DFT results

| Compound | Case | Theory | Remark | Oxygen K-edge photoabsorption cross section at peak 1 of 2 [Mb] | O K-edge absorption cross section at the 2nd of 2 peaks [Mb] |
|---|---|---|---|---|---|
| melt-quenched amorphous InGaZnO₄ (quench rate 270 K/ps) | O atom (of a hydroxyl; neighbours In at 2.15 Å (which has 5 O), In at 2.18 Å (6 O), In at 2.43 Å (7 O); H at 0.978 Å; 0.98 Å from the defect) at interstitial H (charge +1; as a hydroxyl; nearest metals In at 2.6 Å, In at 2.7 Å, In at 2.8 Å, Ga at 2.8 Å and Zn at 2.9 Å), broadened by 1 eV, energy scale aligned to the experimental peak of ZnO | LAK with a full core hole on r²SCAN geometries | not checked against measurements; a learned potential made the glass; includes a lasting rearrangement of the glass | 1.28 | 0.86 |